Task: estimate the r2SCAN result for CaYPd4Sn2 (space group P-6m2).
Answer: reflection dip wavelength λ_dip 470 nm and minimum reflectance of the dip 30 %

Task: estimate the r2SCAN result for MgRh2P (space group Pnma).
Answer: reflection dip wavelength λ_dip 410 nm and minimum reflectance of the dip 35 %

Q: What does r2SCAN+rVV10 give for BaAg2GaSe4 (space group I222)?
A: The reflection dip wavelength λ_dip is 700 nm and the minimum reflectance of the dip is 17 %.

Q: What does r2SCAN give for Sr2AgAl4Ge3 (space group P-4m2)?
A: The reflection dip wavelength λ_dip is 590 nm and the minimum reflectance of the dip is 50 %.

Q: What does r2SCAN give for Ce2PbH2 (space group I4/mmm)?
A: The reflection dip wavelength λ_dip is 660 nm and the minimum reflectance of the dip is 46 %.

Task: estimate the r2SCAN result for Sc8O3N5 (space group R-3m).
Answer: reflection dip wavelength λ_dip 500 nm and minimum reflectance of the dip 2 %

Q: What does r2SCAN+rVV10 give for AgGa2Te4 (space group P-42m)?
A: The reflection dip wavelength λ_dip is 740 nm and the minimum reflectance of the dip is 20 %.

Q: What does r2SCAN give for RhGa2Al (space group Cmcm)?
A: The reflection dip wavelength λ_dip is 670 nm and the minimum reflectance of the dip is 49 %.

Task: estimate the r2SCAN result for BaCr2P2 (space group I4/mmm).
Answer: reflection dip wavelength λ_dip 740 nm and minimum reflectance of the dip 28 %

Task: estimate the r2SCAN result for Mg5HfIr6 (space group Cmmm).
Answer: reflection dip wavelength λ_dip 710 nm and minimum reflectance of the dip 48 %

Q: What does r2SCAN give for Ti6TaMo2 (space group C2/m)?
A: The reflection dip wavelength λ_dip is 400 nm and the minimum reflectance of the dip is 50 %.

Task: estimate the r2SCAN result for Sr2Ru2O7 (space group Fd-3m).
Answer: reflection dip wavelength λ_dip 400 nm and minimum reflectance of the dip 26 %

Q: What does r2SCAN+rVV10 give for Cs2Yb2AsP (space group P4mm)?
A: The reflection dip wavelength λ_dip is 670 nm and the minimum reflectance of the dip is 15 %.

Q: What does r2SCAN give for PaTcH5 (space group Immm)?
A: The reflection dip wavelength λ_dip is 510 nm and the minimum reflectance of the dip is 43 %.

Q: What does r2SCAN give for TiAgSn (space group P6_3/mmc)?
A: The reflection dip wavelength λ_dip is 500 nm and the minimum reflectance of the dip is 45 %.

Q: What does r2SCAN+U give for CrRhO4 (space group Cmmm)?
A: The reflection dip wavelength λ_dip is 570 nm and the minimum reflectance of the dip is 18 %.

Task: estimate the r2SCAN result for TiFePdGa (space group F-43m).
Answer: reflection dip wavelength λ_dip 670 nm and minimum reflectance of the dip 48 %

Task: estimate the r2SCAN+rVV10 result for La2PTe (space group R3m).
Answer: reflection dip wavelength λ_dip 740 nm and minimum reflectance of the dip 18 %

Q: What does r2SCAN give for YRhGa3 (space group Pm-3m)?
A: The reflection dip wavelength λ_dip is 660 nm and the minimum reflectance of the dip is 48 %.

Q: What does r2SCAN give for Ru2AlSi (space group P4/mmm)?
A: The reflection dip wavelength λ_dip is 690 nm and the minimum reflectance of the dip is 17 %.

Task: estimate the r2SCAN result for RhPtAg (space group P4/nmm).
Answer: reflection dip wavelength λ_dip 430 nm and minimum reflectance of the dip 64 %

Q: What does r2SCAN give for ZrRhCu2 (space group I-4m2)?
A: The reflection dip wavelength λ_dip is 400 nm and the minimum reflectance of the dip is 49 %.

Q: What does r2SCAN give for CoGe2 (space group Fm-3m)?
A: The reflection dip wavelength λ_dip is 410 nm and the minimum reflectance of the dip is 34 %.

Q: What does r2SCAN give for Er5Ni2Te2 (space group Cmcm)?
A: The reflection dip wavelength λ_dip is 400 nm and the minimum reflectance of the dip is 35 %.